α-cristobalite SiO2(101) with 4.9 single silanols per nm², band of the rock of CH3 bonded to Hf (the higher in wavenumber of 2 such; one mode per cell) at the reacting site after the step O-H* + Hf(MeCp)2Me(OMe) → O-Hf(MeCp)2Me* + MeOH, 1.6 nm² cell; GGA-PBEsol (remark: not checked against measurements; the product may have lower forms; rough, from few k-points); I_IR per cell (in-plane, x + y): 21 km/mol